HfSnS₄ [C2/m], two-dimensional structure, 2-layer slab / GGA-PBE / E_vac − E_VBM: 6.53 eV
Bi4SSe5 [Pm], sheet, 2 layers / r2SCAN+D3(BJ) (remark: doubtful) / E_vac − E_VBM: 5.73 eV